Task: estimate the RPBE ΔSCF on r2SCAN+rVV10 geometries result for a surface W atom (bonded to 10 W, and to Al of the adsorbate; level with the adsorbate-free surface's top heavy atom; one of 2 alike) beside reacted AlMe2Cl (split into C2H6Al (on W) and Cl (on W)) on bare W(110) (coverage 0.88 per nm²) (remark: its lab check passed, but had no case like this; other products may be lower).
Answer: W 4f7/2 core-level binding energy relative to E<sub>F</sub> (calibrated against one experimental peak) 31.04 eV and XPS chemical shift of W 4f7/2 from the substrate component -0.35 eV